Computed values

With HSE06 on r²SCAN geometries, we obtain for an O atom (bonded to 3 Ga; to 2 Ga without the defect; 2.72 Å from the defect) at an O vacancy holding one H (charge +1; as H on metal; the missing O was bonded to 1 In and 2 Ga; nearest metals Ga at 1.8 Å, Ga at 2.0 Å, In at 2.5 Å, In at 3.2 Å and Zn at 3.2 Å) in amorphous InGaZnO4 quenched at 270 K/ps (remark: such values missed their lab check; a learned potential made the glass; includes a lasting rearrangement of the glass) a quadrupole coupling C_Q of ¹⁷O of 5.92 MHz.